First-principles data

crystal & system & method & remark & shortest C-Al distance (adsorbate C, surface Al) [Å] & d(C–H) in the adsorbate [Å] \\
\hline
CH adsorbate on the Al termination of θ-CuAl2(001) with an existing nitrogen adlayer of 5.5 atoms nm⁻² & surface cell area 1.46 nm² & rev-vdW-DF2 & the surface itself rearranges & 1.99 & 1.11 \\